Crystal  Case  Theory  Remark  Hafnium 4f7/2 core-electron binding energy shift (ΔCEBE) from the same level in the substrate [eV]  Hf 4f7/2 initial-state shift vs. the substrate line [eV]  Screening component of the substrate-referenced hafnium 4f7/2 binding-energy shift [eV]
hydroxylated (001) surface of monoclinic HfO₂ with 7.6 bridging OH groups per nm²  surface Hf atom (bonded to 6 O, and to Cl of the adsorbate; 1.1 Å below the adsorbate-free surface's top heavy atom) beside the adsorbed product of the step O-H* + TaCl5 → O-TaCl4* + HCl, coverage 0.95 per nm²  r2SCAN ΔSCF on r2SCAN+rVV10 geometries  its lab check passed, but had no case like this; the product may have lower forms; less sure for a transition metal in a compound  0.31  0.21  0.10